Crystal	Case	Theory	Remark	Initial-state Ga 1s binding energy relative to the average for gallium in the defect-free film [eV]	Initial-state Ga 1s core-level shift (CLS) from the same atom's binding energy in the pristine structure [eV]
reduced-density amorphous InGaZnO4 (ρ = 5.53 g cm⁻³)	Ga atom (bonded to 4 O; 3.42 Å from the defect) at interstitial H (charge +1; as a hydroxyl; nearest metals Zn at 2.3 Å, Zn at 2.4 Å, In at 2.5 Å, Ga at 2.7 Å and Ga at 3.4 Å)	r2SCAN	not checked against measurements; a learned potential made the glass; without the cell's charged background, about 0.2 eV higher per unit of positive charge; with the core hole its sign may differ	0.15	0.00